amorphous In-Zn-O with In:Zn = 1:2, Zn atom (bonded to 5 O; to 4 O without the defect; 2.72 Å from the defect) at interstitial H (charge -1; as a hydroxyl; nearest metals Zn at 2.5 Å, Zn at 2.7 Å, In at 2.8 Å, Zn at 2.8 Å and In at 3.1 Å)
functional: HSE06 on r²SCAN geometries
remark: such values missed their lab check; a learned potential made the glass; it may ionize in a larger cell; metals trap two of the electrons, and in HSE06 such forms are almost never as stable as charge +1; includes a lasting rearrangement of the glass
quadrupole coupling C_Q of ⁶⁷Zn: 24.3 MHz

amorphous Ga-Zn oxide (Ga:Zn = 1:2), Zn atom (bonded to 4 O; 2.87 Å from the defect) at interstitial H (charge +1; as a hydroxyl; nearest metals Ga at 2.2 Å, Ga at 2.4 Å, Zn at 2.5 Å, Zn at 2.7 Å and Zn at 2.9 Å)
functional: DFT (r2SCAN)
remark: such values missed their lab check; a learned potential made the glass
quadrupole coupling C_Q of ⁶⁷Zn: -24.1 MHz
field-gradient asymmetry η: 0.73

amorphous In-Zn-O with In:Zn = 1:3, Zn atom (bonded to 4 O; 2.48 Å from the defect) at interstitial H (charge -1; as a hydroxyl; nearest metals Zn at 2.5 Å, In at 2.5 Å, Zn at 2.6 Å, In at 2.7 Å and Zn at 2.7 Å)
functional: DFT (r2SCAN)
remark: such values missed their lab check; a learned potential made the glass; it may ionize in a larger cell; metals trap two of the electrons, and in HSE06 such forms are almost never as stable as charge +1
quadrupole coupling C_Q of ⁶⁷Zn: -28.6 MHz
field-gradient asymmetry η: 0.18

amorphous indium gallium zinc oxide with an atomic ratio of In:Ga:Zn = 2:1:3, Zn atom (bonded to 5 O at 1.92 to 2.20 Å), quenched structure 6, no defects
functional: DFT (r2SCAN)
remark: such values missed their lab check; a learned potential made the glass; the sign means little, as η is near 1
quadrupole coupling C_Q of ⁶⁷Zn: 27.2 MHz
field-gradient asymmetry η: 0.92

amorphous Ga-Zn-O with Ga:Zn = 1:5, Zn atom (bonded to 4 O; 3.92 Å from the defect) at an O vacancy holding one H (charge +1; as H on metal; the missing O was bonded to 1 Ga and 3 Zn; nearest metals Zn at 1.9 Å, Ga at 2.0 Å, Zn at 2.0 Å, Zn at 2.4 Å and Zn at 3.1 Å)
functional: LAK on r²SCAN geometries
remark: such values missed their lab check; a learned potential made the glass
quadrupole coupling C_Q of ⁶⁷Zn: 14.1 MHz

amorphous Ga-Zn-O with Ga:Zn = 1:1, Zn atom (bonded to 5 O; to 4 O without the defect; 2.58 Å from the defect) at interstitial H (charge -1; as a hydroxyl; nearest metals Ga at 2.5 Å, Zn at 2.6 Å, Zn at 2.8 Å, Zn at 2.8 Å and Ga at 3.1 Å)
functional: DFT (r2SCAN)
remark: such values missed their lab check; a learned potential made the glass; metals trap two of the electrons; includes a lasting rearrangement of the glass
quadrupole coupling C_Q of ⁶⁷Zn: 27.9 MHz
field-gradient asymmetry η: 0.27

amorphous In-Zn oxide (In:Zn = 1:5), Zn atom (bonded to 4 O; 3.86 Å from the defect) at interstitial H (charge -1; as a hydroxyl; nearest metals Zn at 2.5 Å, Zn at 2.6 Å, Zn at 2.6 Å, Zn at 2.7 Å and In at 2.7 Å)
functional: HSE06 on r²SCAN geometries
remark: such values missed their lab check; a learned potential made the glass; it may ionize in a larger cell; metals trap two of the electrons, and in HSE06 such forms are almost never as stable as charge +1; includes a lasting rearrangement of the glass
quadrupole coupling C_Q of ⁶⁷Zn: -8.2 MHz

amorphous indium gallium zinc oxide with an atomic ratio of In:Ga:Zn = 1:3:6, Zn atom (bonded to 3 O; to 4 O without the defect; 1.36 Å from the defect) at an O vacancy with one H 4.2 Å away (charge -1; as H on metal; the missing O was bonded to 1 Ga and 3 Zn; the metals nearest to the vacant site are Zn at 1.4 Å, Zn at 1.4 Å, Zn at 1.6 Å, Zn at 3.4 Å and Zn at 3.4 Å)
functional: HSE06 on r²SCAN geometries
remark: such values missed their lab check; a learned potential made the glass; metals trap two of the electrons, and in HSE06 such forms are almost never as stable as charge +1
quadrupole coupling C_Q of ⁶⁷Zn: 13.0 MHz

amorphous Ga-Zn-O with Ga:Zn = 2:1, Zn atom (bonded to 4 O at 1.94 to 2.27 Å), quenched structure 5, no defects
functional: DFT (r2SCAN)
remark: such values missed their lab check; a learned potential made the glass; the sign means little, as η is near 1
quadrupole coupling C_Q of ⁶⁷Zn: 21.8 MHz
field-gradient asymmetry η: 0.94

amorphous indium gallium zinc oxide with an atomic ratio of In:Ga:Zn = 5:1:6, Zn atom (bonded to 4 O; 2.54 Å from the defect) at an O vacancy holding two H (charge +2; as one H on metal and a hydroxyl; the missing O was bonded to 2 In and 1 Ga; nearest metals Ga at 1.8 Å, In at 2.3 Å, In at 2.4 Å, Zn at 3.4 Å and Zn at 3.7 Å)
functional: DFT (r2SCAN)
remark: such values missed their lab check; a learned potential made the glass
quadrupole coupling C_Q of ⁶⁷Zn: -10.3 MHz
field-gradient asymmetry η: 0.39

amorphous indium gallium zinc oxide with an atomic ratio of In:Ga:Zn = 3:2:1, Zn atom (bonded to 5 O at 1.90 to 2.18 Å), quenched structure 8, no defects
functional: HSE06 on r²SCAN geometries
remark: such values missed their lab check; a learned potential made the glass
quadrupole coupling C_Q of ⁶⁷Zn: 9.2 MHz

amorphous indium gallium zinc oxide with an atomic ratio of In:Ga:Zn = 1:1:2, Zn atom (bonded to 4 O; 3.83 Å from the defect) at an O vacancy (charge +2; the missing O was bonded to 2 In and 2 Zn; nearest metals Zn at 1.8 Å, In at 2.3 Å, In at 2.3 Å, Zn at 2.8 Å and Ga at 3.3 Å)
functional: HSE06 on r²SCAN geometries
remark: such values missed their lab check; a learned potential made the glass
quadrupole coupling C_Q of ⁶⁷Zn: 6.5 MHz

low-density amorphous structure of InGaZnO4 at 5.24 grams per cubic centimetre, Zn atom (bonded to 4 O; 3.77 Å from the defect) at interstitial H (charge +1; as a hydroxyl; nearest metals Zn at 2.5 Å, In at 2.7 Å, Zn at 3.0 Å, Zn at 3.1 Å and Ga at 3.4 Å)
functional: LAK on r²SCAN geometries
remark: such values missed their lab check; a learned potential made the glass; includes a lasting rearrangement of the glass
quadrupole coupling C_Q of ⁶⁷Zn: -18.2 MHz

amorphous Ga-Zn-O with Ga:Zn = 5:1, Zn atom (bonded to 5 O; 3.53 Å from the defect) at an O vacancy (charge 0; the missing O was bonded to 3 Ga; nearest metals Ga at 1.5 Å, Ga at 1.6 Å, Ga at 2.3 Å, Ga at 3.4 Å and Ga at 3.4 Å)
functional: HSE06 on r²SCAN geometries
remark: such values missed their lab check; a learned potential made the glass; the sign means little, as η is near 1
quadrupole coupling C_Q of ⁶⁷Zn: 12.9 MHz

amorphous indium gallium zinc oxide with an atomic ratio of In:Ga:Zn = 2:3:1, Zn atom (bonded to 4 O at 1.86 to 2.05 Å), quenched structure 5, no defects
functional: HSE06 on r²SCAN geometries
remark: such values missed their lab check; a learned potential made the glass
quadrupole coupling C_Q of ⁶⁷Zn: 27.1 MHz

amorphous indium gallium zinc oxide with an atomic ratio of In:Ga:Zn = 5:1:3, Zn atom (bonded to 4 O; 3.68 Å from the defect) at an O vacancy holding one H (charge -1; as H on metal; the missing O was bonded to 2 In, 1 Ga and 1 Zn; nearest metals Ga at 1.8 Å, In at 2.1 Å, In at 2.2 Å, Zn at 2.2 Å and In at 3.5 Å)
functional: LAK on r²SCAN geometries
remark: such values missed their lab check; a learned potential made the glass; it may ionize in a larger cell; metals trap two of the electrons, and in HSE06 such forms are almost never as stable as charge +1
quadrupole coupling C_Q of ⁶⁷Zn: 17.0 MHz

amorphous In-Zn-O with In:Zn = 2:1, Zn atom (bonded to 5 O at 2.02 to 2.37 Å), quenched structure 7, no defects
functional: DFT (r2SCAN)
remark: such values missed their lab check; a learned potential made the glass
quadrupole coupling C_Q of ⁶⁷Zn: 14.1 MHz
field-gradient asymmetry η: 0.58